| Compound | Symmetry | System | Functional | DOS within ~0.4 eV of E<sub>F</sub> [states/eV per atom] |
|---|---|---|---|---|
| PtPd<sub>4</sub>Cu<sub>3</sub> | Pmma, No. 51 | neutral vacancy on the Pd sublattice (site 2 of 2), 32-atom simulation cell | DFT (r2SCAN) | 0.902 |
| Y2CSe | P63/mmc | N substituting for C, 1 in 8 | DFT (PBEsol) | 0.154 |